DFT results

Q: What does ωB97X-D3(BJ) give for the ligand-exchange pathway from IrHF₅ + AlH₃ to IrH₂F₄ + AlH₂F in the gas phase (remark: a species has a lower, rearranged form)?
A: The reaction entropy at 298 K and 1 bar is 16.0 J/(mol K) and the zero-point contribution to the reaction enthalpy is 6.0 kJ/mol.

Task: estimate the optB88-vdW//rev-vdW-DF2 result for O atom transfer from adsorbed MoOI₂ to the Si-terminated Mo₅Si₃(110) surface, leaving MoI₂* (remark: this method puts whole depositions too far uphill).
Answer: reaction energy (each species adsorbed separately) -0.81 eV

Q: What does rev-vdW-DF2//r2SCAN+rVV10 give for the etch reaction CoCl2(s) + 2 N2H4(g) → CoCl2(N2H4)2(g) of CoCl₂(s) (space group R-3m) (remark: only r2SCAN+rVV10 has a lab check's verdict; another spin state is close in energy)?
A: The overall reaction energy per atom removed is -0.46 eV.

Q: What does r2SCAN meta-GGA give for a Ga atom (bonded to 5 O; 3.17 Å from the defect) at an O vacancy holding two H (charge 0; as two H on metals; the missing O was bonded to 1 In and 2 Ga; nearest metals Ga at 1.6 Å, Ga at 2.1 Å, In at 2.4 Å, Ga at 3.2 Å and Ga at 3.6 Å) in amorphous In-Ga oxide (In:Ga = 1:5) (remark: such values missed their lab check; a learned potential made the glass)?
A: The quadrupole coupling C_Q of ⁷¹Ga is -12.4 MHz and the field-gradient asymmetry η is 0.50.

Task: estimate the r2SCAN meta-GGA result for the Pd-Al compound Pd₂Al₃ (space group P-3m1) (D5₁₃ structure, (0001)[-12-10] shear, all other stress components relaxed) (remark: the indices depend on the axes' setting, which may be turned 180° about c from the usual one).
Answer: distance between the Al-Al neighbours that the load stretches most (at 0% shear strain) 2.860 Å, distance between the Al-Al neighbours that the load stretches most (at 1.4% shear strain) 2.883 Å, distance between the Al-Al neighbours that the load stretches most (at 3.5% shear strain) 2.921 Å, distance between the Al-Al neighbours that the load stretches most (at 7% shear strain) 2.991 Å, distance between the Al-Al neighbours that the load stretches most (at 10.5% shear strain) 3.072 Å and distance between the Al-Al neighbours that the load stretches most (at 14% shear strain) 3.182 Å

Q: What does DFT (PBEsol) give for one adsorbed Mn atom on an Al(100) substrate (remark: the same calculation in r2SCAN+rVV10 missed its lab check on metal adatoms)?
A: The adsorption energy from the free atom (negative if bound) is -3.345 eV.

Task: estimate the DD-r2SCAN result for the Sb_B defect in cubic boron arsenide (space group F-43m) (energetically preferred configuration in each charge state) (remark: not checked against measurements).
Answer: relaxation volume (charge +1, Fermi level at the valence band top) 25.6 Å³, relaxation volume (charge +1, Fermi level at the conduction band bottom) 24.6 Å³, slope of the formation energy with tensile biaxial strain in the (001) plane (charge +1, Fermi level at the valence band top) -357 meV/% and slope of the formation energy with tensile strain under uniaxial stress along [110] (charge +1, Fermi level at the valence band top) -175 meV/%

Q: What does HSE06 on r2SCAN geometries give for an O atom (of a hydroxyl; neighbours Ga at 1.83 Å (which has 4 O), Zn at 1.92 Å (4 O); H at 0.981 Å; 0.98 Å from the defect) at interstitial H (charge +1; as a hydroxyl; nearest metals Ga at 2.4 Å, Zn at 2.6 Å, Ga at 2.7 Å, Ga at 2.9 Å and Zn at 3.0 Å) in amorphous indium gallium zinc oxide with an atomic ratio of In:Ga:Zn = 1:3:2 (remark: such values missed their lab check; a learned potential made the glass)?
A: The quadrupole coupling C_Q of ¹⁷O is 7.02 MHz and the field-gradient asymmetry η is 0.77.

Task: estimate the HSE06 hybrid DFT result for O vacancy decorated with 2 H atoms near the (001) interface of monoclinic HfO₂ on amorphous SiO₂ (2.5 Å from interface 1 in m-HfO₂) (remark: one site in one model; this method missed its lab check).
Answer: isotropic Hf-177 hyperfine coupling of the atom with the most spin (charge state +1) -4.5 MHz

Task: estimate the r2SCAN+rVV10 + harmonic transition-state theory on rescaled rev-vdW-DF2 geometries and vibrations result for S diffusing outward at the Pd(111) surface (areal density 1.7 S atoms/nm², from the strongest binding site no more than 2.15 Å below the surface to the strongest one on it) (remark: not checked against measurements; a host atom moved far off its site).
Answer: log10 of the rate constant in s⁻¹ (200 °C) 8.3, log10 of the rate constant in s⁻¹ (300 °C) 9.1 and log10 of the rate constant in s⁻¹ (400 °C) 9.6

Task: estimate the rev-vdW-DF2 + harmonic transition-state theory result for inward N diffusion at the tetragonal MoSi₂(110) surface with Mo/Si termination (9.3 N/nm² adlayer (5/cell), weakest-bound atom, subsurface ≤ 2.15 Å deep → 2.15–4.3 Å deep, most stable site of each range, rest on the surface) (remark: not checked against measurements; the layer reconstructs the surface, and other reconstructions may be lower; a whole plane shifted sideways, so it may depend on the slab's size).
Answer: log10 of the rate constant in s⁻¹ (200 °C) -24.8, log10 of the rate constant in s⁻¹ (300 °C) -18.2 and log10 of the rate constant in s⁻¹ (400 °C) -13.5

Q: What does r2SCAN molecular dynamics give for the recoil ejection of F from the surface of tungsten (110) (clean starting surface, added fluorine coverage 14.2 nm⁻²) (single trajectory, topmost F bonded to 2 W atoms of the slab and given 5.66 eV of kinetic energy along the outward normal, 0.85 nm² supercell, T = 0 K)?
A: The magnetic moment within the F's atomic spheres (at 7.38 fs) is 0.00 μB, the magnetic moment within the F's atomic spheres (at 16.2 fs) is 0.00 μB, the magnetic moment within the F's atomic spheres (at 25.38 fs) is 0.00 μB, the magnetic moment within the F's atomic spheres (at 39.2 fs) is 0.43 μB and the magnetic moment within the F's atomic spheres (at 55.61 fs) is 0.50 μB.

Task: estimate the PBEsol on r2SCAN+rVV10 geometries result for an isolated slab with 6 metal-atom layers built from bulk ferroelectric Pca21 Hf₀.₅Zr₀.₅O₂ in the (010) orientation (polar axis c, Hf and Zr in alternate planes, 2×1 cell, bare, doped with 1 Ti for Hf per 53 Å² cell, dopants in the outermost cation layer) (remark: the same calculation in r2SCAN+rVV10 missed its lab check).
Answer: segregation energy from the film's middle (negative if favorable) -0.666 eV per Ti

Q: What does LAK with a full core hole on r2SCAN geometries give for an O atom (neighbours Zn at 2.13 Å (which has 4 O), In at 2.16 Å (6 O), In at 2.16 Å (5 O), In at 2.24 Å (6 O); 1.73 Å from the defect) at an O vacancy (charge +2; the missing O was bonded to 3 In and 1 Zn; nearest metals Zn at 2.0 Å, In at 2.4 Å, In at 2.5 Å, In at 2.6 Å and In at 3.3 Å) in amorphous indium-zinc oxide (2:1 In:Zn) (spectral broadening 1 eV, measured ZnO peak used as the energy calibration standard) (remark: such values missed their lab check; a learned potential made the glass)?
A: The onset of the O K-edge absorption (where the cross-section reaches 0.25 Mb) is 531.35 eV, the centroid of the O K-edge absorption (over 528 to 548 eV) is 538.18 eV, the peak energy of the O K-edge absorption (1st of 3 peaks) is 533.8 eV, the peak energy of the O K-edge absorption (2nd of 3 peaks) is 539.6 eV and the peak energy of the O K-edge absorption (3rd of 3 peaks) is 542.8 eV.

Q: What does RPBE give for one adsorbed Nb atom on an Cu(111) substrate (remark: the same calculation in r2SCAN+rVV10 missed its lab check on metal adatoms)?
A: The adsorption energy from the free atom (negative if bound) is -2.963 eV.

Q: What does r2SCAN meta-GGA give for the W_C defect in diamond (carbon) (M_tot = 0 μ_B at q = -2, M_tot = 1 μ_B at q = -3) (remark: an unsure charge correction; one charge would lose its carrier to a band; such energies were too low in their lab check)?
A: The vertical photoionization energy (electron release from charge -3) is 0.07 eV and the vertical emission energy if radiative (hole capture at charge -3) is 4.29 eV.

Task: estimate the B2GP-PLYP-D3(BJ)//ωB97X-D3(BJ) result for the gas-phase dissociative electron attachment e⁻ + Ti(NHtBu)(OMe)3 → Ti(NHtBu)(OMe)2⁻ + OCH3 (remark: not checked against measurements; a ground state's spin is unsure).
Answer: thermochemical threshold energy at 0 K 4.30 eV

Q: What does r2SCAN meta-GGA give for a nearest-neighbor In_Ga–Hᵢ pair in wurtzite gallium nitride (space group P6₃mc) (in the q = +1 charge state)?
A: The Bader charge of N (one atom 0.6 Å from the defect's centre) is -1.60 e, the Bader charge of Ga (mean over 2 atoms 2.2 Å from the defect's centre) is 1.60 e, the Bader charge of Ga (one atom 2.3 Å from the defect's centre) is 1.61 e, the Bader charge of N (mean over 3 atoms 3.0 Å from the defect's centre) is -1.59 e, the Bader charge of N (one atom 3.1 Å from the defect's centre) is -1.62 e and the Bader charge of N (mean over 3 atoms 3.2 Å from the defect's centre) is -1.61 e.

Task: estimate the rev-vdW-DF2//r2SCAN+rVV10 result for the reaction O-H* + SiH3(NiPr2) → O-SiH3* + HNiPr2 (first ligand exchange) on 4H-SiC(0001), with one OH on each top Si atom (0.98 nm² cell) (remark: not checked against measurements; on the hexagonally stacked one of this polytype's two terraces; the by-product is still bonded).
Answer: reaction energy (from the separated reactants to the adsorbed products, before desorption) -0.18 eV

Task: estimate the HISS result for interstitial H in amorphous In-W-Zn oxide (In:W:Zn = 3:1:2) (155-atom sample no. 2, Fermi level at the conduction band minimum, against ½H2) (remark: a learned potential made the glass; the activation energy is too high, to judge by measurements on In-Ga-Zn oxides).
Answer: lowest formation energy plus long-range migration barrier (charge +1) 0.88 eV

Task: estimate the r2SCAN meta-GGA result for Ca migration by the vacancy mechanism in IrO2 (space group P42/mnm) (on Ir's site, paired with a vacancy of Ir) (remark: not checked against measurements; a structure wasn't relaxed in its final electronic state).
Answer: solute-vacancy binding energy (positive if they attract) 0.19 eV

Task: estimate the rev-vdW-DF2//r2SCAN+rVV10 result for the reaction Cu* + I* + CH4(g) → Cu(CH3)* + HI(g) at a top Cu atom (originally bonded to 3 I) on (110) CuI (lateral cell area of 1.52 nm²) (remark: not checked against measurements; includes a rearrangement of the surface).
Answer: reaction energy of the ligand's uptake 2.61 eV

Q: What does one-shot HSE06 on r2SCAN+rVV10 orbitals and geometries give for a freestanding rutile-type GeO₂ (P42/mnm) nanosheet with (101) faces and a thickness of 6 cation layers (5 adsorbed HF per face in a 2×1 cell (46 Å²)) (remark: this method missed its lab check; some molecules are loosely bound and turn easily; sensitive to the arrangement of H; the k-mesh can miss a band edge)?
A: The ionisation energy (from the bulk band edge, face with the higher vacuum level) is 9.02 eV and the ionisation energy (from the bulk band edge, face with the lower vacuum level) is 8.50 eV.

Task: estimate the HSE06 hybrid DFT result for wurtzite ZnO with S on 8.33% of the anion sites (stress-free, Zn48O44S4 cell, single domain) (remark: not checked against measurements).
Answer: elastic constant C11 199 GPa, elastic constant C12 111 GPa, elastic constant C13 97 GPa, elastic constant C33 212 GPa and elastic constant C44 41 GPa